YAlGa [P-6m2, No. 187]
functional: PET-OMat-S (machine-learned potential)
remark: without LO-TO splitting
top zone-centre optical mode: 318 cm^-1

TaV2W3C3 [P3m1]
functional: PBEsol
N(E) within ~0.2 eV of E<sub>F</sub>: 0.397 states/eV per atom
G<sub>VRH</sub>: 166.7 GPa
Young's modulus E in the Hill approximation: 419.0 GPa
elastic constant C<sub>11</sub>: 540.6 GPa
elastic constant C<sub>12</sub>: 137.6 GPa
elastic constant C<sub>13</sub>: 177.4 GPa

ordered Lu<sub>2</sub>S<sub>2</sub>Te<sub>0.5</sub>Se<sub>0.5</sub> [C2/m, No. 12]
functional: PBEsol
electron effective mass m*: 0.33 m₀

LaScPS [R3m, No. 160], same cell size and shape as LaYPS
functional: PBEsol
phonon-limited basal-plane resistivity at 300 K: 22.63 micro-ohm cm
300 K lattice-scattering resistivity along c: 21.35 micro-ohm cm
electron-phonon coupling strength λ: 0.300
electronic MFP λ<sub>e</sub> (T = 300 K): 8.083 nm